Simulation summary

| formula | system | theory | remark | formation energy of the energetically most favourable site, charge +1 [eV] | minimum E_form over sites (q = -1, non-hydride structures omitted at q = -1) [eV] |
|---|---|---|---|---|---|
| H_i in a-SnO2 | 156-atom sample no. 1, Fermi level at the conduction band minimum, against ½H2 | HISS | a learned potential made the glass; not checked against measurements | -1.52 | 0.11 |